orthorhombic iron titanium silicide FeTi₂Si₂ [Immm, #71] was studied in HSE06 hybrid DFT, where its DOS within ~0.2 eV of EF equals 0.500 states/eV per atom.
monoclinic zirconium manganese silicide Zr₂MnSi₂ [C2/m, #12] was studied in r2SCAN+rVV10, where its DOS within ~0.2 eV of EF equals 0.726 states/eV per atom.
Within MS1, tetragonal intermetallic MgMn₂Rh₃ [P4/mmm, #123] is found to have a DOS within ~0.2 eV of EF of 0.830 states/eV per atom, a spin polarization near the Fermi level of 64.22 % and a maximum site-projected spin moment of 3.689 μB.
Within DFT (PBEsol), tetragonal molybdenum silicide Mo₂Si [I4/mcm, #140] is found to have a DOS within ~0.2 eV of EF of 0.752 states/eV per atom.
Within r2SCAN meta-GGA, hexagonal intermetallic Ru₉Al [P6̄m2, #187] (ε_biax = -0.5% in the (112̄0) plane) is found to have a DOS within ~0.2 eV of EF of 0.760 states/eV per atom, an energy difference ΔE with respect to the unstrained lattice of 1.415 meV atom⁻¹ and a mean biaxial stress (tension positive) of -3.181 GPa.
Within DFT (PBEsol), Rb2WBr2I4 [I4/mmm] (remark: doubtful: a missing or small moment may come from starting with too little spin, or none) is found to have a DOS within ~0.2 eV of EF of 1.044 states/eV per atom.
trigonal MoSiO₂ [P3m1, #156] was studied in DFT-LDA, where its DOS within ~0.2 eV of EF equals 0.315 states/eV per atom and its mean Fermi velocity ⟨vF⟩ equals 5.520 10⁵ m/s.
Within r2SCAN meta-GGA, orthorhombic intermetallic Au₅Al₃ [Cmmm, #65] is found to have a DOS within ~0.2 eV of EF of 0.244 states/eV per atom.
Within DFT (PBEsol), tetragonal intermetallic FePt₆Ni [P4/mmm, #123] is found to have a DOS within ~0.2 eV of EF of 1.134 states/eV per atom and a maximum site-projected spin moment of 3.133 μB.
orthorhombic intermetallic Fe₅Al₃ [Cmmm, #65] (-0.75% uniaxial deformation along [001]) was studied in WC, where its DOS within ~0.2 eV of EF equals 0.925 states/eV per atom, its spin polarization near the Fermi level equals -35.88 % and its maximum site-projected spin moment equals 1.972 μB.
tetragonal intermetallic Cu₅Al₄ [I4/mmm, #139] was studied in DFT-LDA, where its DOS within ~0.2 eV of EF equals 0.335 states/eV per atom.
Within r2SCAN meta-GGA, trigonal intermetallic Hf₂LiNi₃Al₂ [P3m1, #156] (in the unit cell of Hf₂PdNi₃Al₂) is found to have a DOS within ~0.2 eV of EF of 0.544 states/eV per atom.
cubic cerium gallium oxide CeGaO₃ [Pm3̄m, #221] was studied in DFT-LDA, where its DOS within ~0.2 eV of EF equals 1.963 states/eV per atom, its spin polarization near the Fermi level equals 100 % and its maximum site-projected spin moment equals 0.955 μB.
Within r2SCAN+SOC, Ta4AlSn [I422] is found to have a DOS within ~0.2 eV of EF of 0.635 states/eV per atom.
Within rev-vdW-DF2, tetragonal intermetallic Ta₅Co₄Mo [P4/mmm, #123] is found to have a DOS within ~0.2 eV of EF of 1.096 states/eV per atom.
Within DFT-LDA, TiOsFeAl [F-43m] (+1.2% biaxial strain in the (001) plane) is found to have a DOS within ~0.2 eV of EF of 0.914 states/eV per atom, a mean Fermi velocity ⟨vF⟩ of 2.701 10⁵ m/s, a spin polarization near the Fermi level of -31.56 %, a maximum site-projected spin moment of 0.621 μB, a magnetocrystalline anisotropy energy (MAE, easy axis positive) of -0.074 meV atom⁻¹ and a Ku of -0.918 MJ/m³.